DFT results

ErGa3 in #221 / r²SCAN / Δ_SC (no 4f moments) 0.49 meV / superconducting gap spread without 4f moments 27 % / λ_L (no 4f moments) 35 nm / superconducting ξ with 4f magnetism excluded 240 nm / phonon-enhanced Sommerfeld coefficient 6.9 mJ/(K² mol of formula units) / spin-summed Fermi-level DOS 0.44 per eV per atom
ThCr2Si2-type TbIr2Si2 / r²SCAN / Δ_SC (no 4f moments) 0.018 meV / λ_L (no 4f moments) 51 nm / superconducting ξ with 4f magnetism excluded 4800 nm / phonon-enhanced Sommerfeld coefficient 6.4 mJ/(K² mol of formula units) / spin-summed Fermi-level DOS 0.40 per eV per atom / unscreened plasma energy ħω_pl 4.5 eV
TbPtIn in #189 / r²SCAN / Δ_SC (no 4f moments) 0.52 meV / superconducting gap spread without 4f moments 38 % / λ_L (no 4f moments) 68 nm / superconducting ξ with 4f magnetism excluded 85 nm / phonon-enhanced Sommerfeld coefficient 11 mJ/(K² mol of formula units) / spin-summed Fermi-level DOS 0.92 per eV per atom
Tm2Cu2In in #127 / r²SCAN / Δ_SC (no 4f moments) 0.20 meV / superconducting gap spread without 4f moments 48 % / λ_L (no 4f moments) 59 nm / superconducting ξ with 4f magnetism excluded 270 nm / phonon-enhanced Sommerfeld coefficient 15 mJ/(K² mol of formula units) / spin-summed Fermi-level DOS 0.82 per eV per atom
HoPdSn in #62 / r²SCAN / Δ_SC (no 4f moments) 0.059 meV / λ_L (no 4f moments) 61 nm / superconducting ξ with 4f magnetism excluded 1300 nm / phonon-enhanced Sommerfeld coefficient 4.2 mJ/(K² mol of formula units) / spin-summed Fermi-level DOS 0.41 per eV per atom / unscreened plasma energy ħω_pl 3.9 eV
TbSnGe in Cmcm / r²SCAN / Δ_SC (no 4f moments) 0.11 meV / λ_L (no 4f moments) 46 nm / superconducting ξ with 4f magnetism excluded 980 nm / phonon-enhanced Sommerfeld coefficient 4.3 mJ/(K² mol of formula units) / spin-summed Fermi-level DOS 0.41 per eV per atom / unscreened plasma energy ħω_pl 5.3 eV
CaBe2Ge2-type NdNi2As2 / r²SCAN / Δ_SC (no 4f moments) 0.12 meV / superconducting gap spread without 4f moments 150 % / λ_L (no 4f moments) 61 nm / superconducting ξ with 4f magnetism excluded 630 nm / phonon-enhanced Sommerfeld coefficient 5.9 mJ/(K² mol of formula units) / spin-summed Fermi-level DOS 0.33 per eV per atom
SmRu2B2 in #70 / r²SCAN / Δ_SC (no 4f moments) 0.023 meV / λ_L (no 4f moments) 81 nm / superconducting ξ with 4f magnetism excluded 2500 nm / phonon-enhanced Sommerfeld coefficient 5.3 mJ/(K² mol of formula units) / spin-summed Fermi-level DOS 0.33 per eV per atom / unscreened plasma energy ħω_pl 2.9 eV
ZrNiAl-type ErPdAl / r²SCAN / Δ_SC (no 4f moments) 0.10 meV / λ_L (no 4f moments) 53 nm / superconducting ξ with 4f magnetism excluded 690 nm / phonon-enhanced Sommerfeld coefficient 6.3 mJ/(K² mol of formula units) / spin-summed Fermi-level DOS 0.60 per eV per atom / unscreened plasma energy ħω_pl 4.5 eV
Ho2Mo2C3 in #12 / r²SCAN / Δ_SC (no 4f moments) 0.20 meV / superconducting gap spread without 4f moments 70 % / λ_L (no 4f moments) 92 nm / superconducting ξ with 4f magnetism excluded 210 nm / phonon-enhanced Sommerfeld coefficient 10 mJ/(K² mol of formula units) / spin-summed Fermi-level DOS 0.42 per eV per atom
HoRu3B2 in #191 / r²SCAN / Δ_SC (no 4f moments) 0.57 meV / superconducting gap spread without 4f moments 110 % / λ_L (no 4f moments) 57 nm / superconducting ξ with 4f magnetism excluded 90 nm / phonon-enhanced Sommerfeld coefficient 14 mJ/(K² mol of formula units) / spin-summed Fermi-level DOS 0.58 per eV per atom
Ho3Pd4Ge4 in Immm / r²SCAN / Δ_SC (no 4f moments) 0.33 meV / superconducting gap spread without 4f moments 55 % / λ_L (no 4f moments) 82 nm / superconducting ξ with 4f magnetism excluded 130 nm / phonon-enhanced Sommerfeld coefficient 25 mJ/(K² mol of formula units) / spin-summed Fermi-level DOS 0.60 per eV per atom